a-MoO3 surface (4.1 OH nm⁻²) representing the native oxide of molybdenum, reaction O-H* + Ru(tmm)(CO)3 → O-Ru(CO)3(tmm·H)* (Ru(tmm)(CO)3 = tricarbonyl(trimethylenemethane)ruthenium) at a full inhibitor layer of ethanol (bound by EtOH + OH* → C2H5O* + H2O; 3.4 per nm²), less one molecule per cell,, cell footprint 1.46 nm², gas pressure set to 10 Pa; transition-state theory on optB88-vdW//r²SCAN+rVV10 (remark: not checked against measurements; a higher saddle may lie on the way; a structure isn't fully relaxed; from a constrained structure, not a true saddle; one patch of a glass that a learned potential made; the product can fall back, so it assumes a further step that takes 1 s; with estimated vibrations); log10(r_net / s⁻¹) per site at 150 °C, competing reactions neglected: 1.8; log10(r_net / s⁻¹) per site at 250 °C, competing reactions neglected: -0.6; log10(r_net / s⁻¹) per site at 350 °C, competing reactions neglected: -2.7
clean TiN(100), reaction [C7H6O]* + Ru(tmm)(CO)3 → [C7H6O]Ru(tmm)(CO)2* + CO (Ru(tmm)(CO)3 = tricarbonyl(trimethylenemethane)ruthenium) at a full inhibitor layer of benzaldehyde (bound by benzaldehyde → benzaldehyde*; 2.2 per nm²), surface cell area 1.78 nm²; r²SCAN+rVV10 (remark: an unconfirmed saddle; other bonds change too); qB(reacting O, TS) from Bader charge analysis: -1.17 e; qB(reacting Ru, TS) from Bader charge analysis: 0.93 e; qB(reacting C, TS) from Bader charge analysis: 1.12 e
bare cubic TaN(100), distorted, reaction [C5H4N]* + MoO2Cl2 → Cl* + [C5H4N]MoO2Cl* at a full inhibitor layer of pyridine (bound by pyridine → C5H4N* + ½ H2; 5.2 per nm²), 1.54 nm² cell; optB88-vdW//r²SCAN+rVV10 (remark: not checked against measurements; a higher saddle may lie on the way; from a constrained structure, not a true saddle; its electronic state is in doubt; the ideal slab's distortion is peculiar to this cell; the reference layer relaxed to a lower form; the top is only an upper limit; the top may be a constrained point on the way into the layer); apparent activation energy relative to the separated reactants: 2.30 eV
β-Si3N4(0001) surface terminated with 6.0 OH nm⁻² and 6.0 NH nm⁻², MoCl5 adsorbed on a full inhibitor layer of bis(dimethylamino)dimethylsilane (bound by SiMe2(NMe2)2 + H* → SiC4H12N* + C2H7N; 2.0 per nm²), cell footprint 1.50 nm², gas pressure set to 10 Pa; transition-state theory on HSE06-D3(BJ)//r²SCAN+rVV10 (remark: not checked against measurements; the slab has a lower form; with estimated vibrations); log₁₀ of the equilibrium fractional surface coverage of the undissociated molecule at 400 °C, reactions excluded: -9.2